DFT results

HfO2 in non-crystalline form, reaction Hf-O + H2S → Hf-SH + H-O of one molecule with one Hf-O bond, at one 2.12 Å bond picked for a low transition state, with the attacked Hf bonded to 7 O, and the leaving O to 3 Hf at angles of 103° and 141° to the bond, in the product by r2SCAN+rVV10 (remark: a learned potential made the glass; other bonds change too; the attacked bond doesn't fully break) => Bader charge on the attacked Hf atom 2.56 e, leaving O Bader charge -1.37 e, AIM charge on the sulfur atom from the reactant molecule -0.64 e, net atomic charge of the transferred H from Bader analysis 0.63 e